Calculated properties

According to r²SCAN+rVV10, the Ti-Ni-Bi compound Ti2Ni3Bi3 in #129 has a ΔHf of -0.21 eV/atom.
At the PBEsol+DMFT at 600 K with a fixed double counting, paramagnetic level, cubic perovskite CaCoH3 (double counting: fixed, kelvin: 600) shows a paramagnetic DMFT band gap of 0.0 eV, a DFT+DMFT mass enhancement factor of 2.70, a DMFT electronic specific heat coefficient per formula unit of 9.9 mJ/(mol K²), a largest long-lived local moment along one axis in paramagnetic DMFT of 0.70 Bohr magnetons and a largest DMFT instantaneous on-site magnetic moment (z component) of 1.40 Bohr magnetons.
According to DFT (r2SCAN), Fe6C (iron carbide) in #12 has a volume per atom of 10.9 Å^3/atom.
At the hybrid DFT (HSE06) level, Hg2ICl in #113 shows a calculated band gap Eg of 1.20 eV.
According to DFT (r2SCAN), TiWC2 in P63/mmc has a ρ of 10.50 g/cm³, a decomposition energy ΔEd (compound minus competing phases) of 9 meV/atom, an E_coh per atom of 7.57 eV/atom and a density of states at the Fermi level of 0.09 per eV per atom.
According to r²SCAN+rVV10, In2SiS5 in #14 has a ρ of 3.00 g/cm³, a decomposition energy ΔEd (compound minus competing phases) of 75 meV/atom and an E_coh per atom of 3.88 eV/atom.
According to r²SCAN+rVV10, (O2)6Al12(F2)F46 in #2 has a volume per atom of 11.8 Å^3/atom.
At the r²SCAN+rVV10 level, Ho2CrO2S4 in #11 shows a ΔHf of -2.16 eV/atom.
According to r²SCAN+U, La3Cu2GaO9 (lanthanum copper gallium oxide) in #165 has a maximum atomic magnetic moment μ_max of 0.88 Bohr magnetons and a magnetization of 0.00 T.
At the DFT (r2SCAN) level, W3Ge (tungsten germanide) in #133 (spin polarization neglected) shows a ρ of 16.71 g/cm³, an E_coh per atom of 6.70 eV/atom and a density of states at the Fermi level of 0.54 per eV per atom.
According to r²SCAN+rVV10, SnVO3F in #12 has a ΔHf of -2.29 eV/atom.
At the DFT (r2SCAN) level, NiMnTi2N4 (nickel manganese titanium nitride) in #156 shows a net magnetic moment μ of 0.25 μB per atom.
According to DFT (r2SCAN), HfZnSi2 in C2/m has a ΔHf of -0.40 eV/atom.
At the r²SCAN+rVV10 level, YC in I4/mmm (no spin) shows a ρ of 4.77 g/cm³, an E_coh per atom of 6.21 eV/atom and a density of states at the Fermi level of 0.368 per eV per atom.
At the DFT (r2SCAN) level, calcium carbide (CaC2) in #139 shows a ρ of 2.23 g/cm³, a decomposition energy ΔEd (compound minus competing phases) of 94 meV/atom and an E_coh per atom of 5.91 eV/atom. Experimentally, it has a density of 2.22 g/cm³ (tetragonal, 298 K).
At the r²SCAN+rVV10 level, zinc tin nitride (ZnSnN2) in #26 shows a B0 of 157 GPa.